First-principles data

| crystal | space group | theory | remark | result |
|---|---|---|---|---|
| Al2SnTe | I-42d | HSE06 | - | computed least direct gap 1.71 eV |
| Ge(CH5PO3N2)3(HPO3)(NH2)2 | P1 | HSE06+D3 | - | computed least direct gap 5.09 eV; computed band gap with spin-orbit coupling 5.08 eV; density 1.98 g/cm³; energy above competing phases 133 meV/atom |
| Rb3OI | P63/mmc | HSE06 | - | computed least direct gap 1.87 eV |
| HfCu2Ba2S5 | C2/m | r²SCANh | - | computed least direct gap 1.29 eV; density 5.52 g/cm³; energy above competing phases -27 meV/atom |
| chernovite-(Y) (yttrium arsenate) | - | HSE06 | - | computed least direct gap 6.10 eV; computed band gap with spin-orbit coupling 6.10 eV |
| monoclinic double perovskite barium neodymium niobate | C2/m | HSE06 | 4f levels left out | computed least direct gap 4.59 eV |
| PdBaS2 | Cmcm | HSE06 | - | computed least direct gap 1.22 eV; computed band gap with spin-orbit coupling 1.22 eV |
| CuMgLuAs2 | P3m1 | r2SCAN | - | computed least direct gap 1.53 eV |